Simulation summary

Q: What does transition-state theory on HSE06-D3(BJ)//r2SCAN+rVV10 give for the reaction O-H* + Ru(acac)3 → O-Ru(acac)2* + Hacac (Ru(acac)3 = tris(acetylacetonato)ruthenium) at a full inhibitor layer of (dimethylamino)trimethylsilane (bound by SiMe3(NMe2) + H* → SiC3H9* + C2H7N; 2.8 per nm²), less one molecule per cell, on a-SiO2 (4.1 OH/nm²) (10 Pa gas pressure, 1.45 nm² cell) (remark: not checked against measurements; from a constrained structure, not a true saddle; one patch of a glass that a learned potential made; the slab has a lower form; the top may be a constrained point on the way into the layer; with estimated vibrations)?
A: The base-10 logarithm of the reactive sticking coefficient, 250 °C is -19.1.

Q: What does transition-state theory on r2SCAN+rVV10 give for the reaction MoCl5 → MoCl4* + Cl* at a full inhibitor layer of acetylacetone (enol) (bound by Hacac + OH* → C5H7O2* + H2O; 3.3 per nm²), less one molecule per cell, on a-HfO2 (6.7 OH/nm²) (10 Pa gas pressure, 1.19 nm² cell) (remark: not checked against measurements; from a constrained structure, not a true saddle; one patch of a glass that a learned potential made; the inhibitors move aside, over an unknown barrier; the top may be a constrained point on the way into the layer; with estimated vibrations)?
A: The Arrhenius activation energy of the reaction from the adsorbed state at 400 °C is 0.30 eV, the log10 of the forward rate constant from the adsorbed state (s⁻¹) at 400 °C is 9.8 and the log10 of the forward turnover frequency in s⁻¹ at 400 °C, neglecting the reverse reaction is 2.4.

Q: What does rev-vdW-DF2//r2SCAN+rVV10 give for the reaction [C2H5S]* + MoCl5 → Cl* + [C2H5S]MoCl4* at a full inhibitor layer of diethyl sulfide (bound by Et2S → C2H5S* + C2H5*; 2.2 per nm²) on bare TiN(100) surface (1.78 nm² supercell) (remark: not checked against measurements; in the adsorbed product the ligand only bridges to the surface; other bonds change too)?
A: The final-state energy with products adsorbed, relative to reactants at infinite separation is -2.81 eV.

Q: What does transition-state theory on rev-vdW-DF2//r2SCAN+rVV10 give for the reaction MoO2(acac)2 → C10H13MoO6* + H* (by C-H scission; MoO2(acac)2 = bis(acetylacetonato)dioxomolybdenum) at a full inhibitor layer of acetylacetone (enol) (bound by Hacac → C5H7O2* + ½ H2; 2.7 per nm²), less one molecule per cell, on bare W(110) (1.48 nm² cell, gas at 10 Pa) (remark: not checked against measurements; assumes that the H is carried off; with estimated vibrations)?
A: The base-10 logarithm of the per-site net rate in s⁻¹ at 150 °C, assuming no competing reactions is 4.2, the base-10 logarithm of the per-site net rate in s⁻¹ at 250 °C, assuming no competing reactions is 4.1 and the base-10 logarithm of the per-site net rate in s⁻¹ at 350 °C, assuming no competing reactions is 4.1.

Task: estimate the optB88-vdW//r2SCAN+rVV10 result for the reaction [C6H5FN]* + Ru(tmm)(CO)3 → [C6H5FN]Ru(tmm)(CO)2* + CO (Ru(tmm)(CO)3 = tricarbonyl(trimethylenemethane)ruthenium) at a full inhibitor layer of FC6H4NH2 (bound by FC6H4NH2 → C6H5NF* + ½ H2; 2.5 per nm²), less one molecule per cell, on bare Ru(0001) (1.57 nm² cell) (remark: not checked against measurements).
Answer: final-state energy with products adsorbed, relative to reactants at infinite separation -1.06 eV and ΔEr for non-interacting reactants going to non-interacting products 0.62 eV